{"compound": "monoclinic Ag3 Al5", "space_group": "Cm", "method": "PET-OMat-S (machine-learned potential)", "bulk modulus B [GPa]": 83}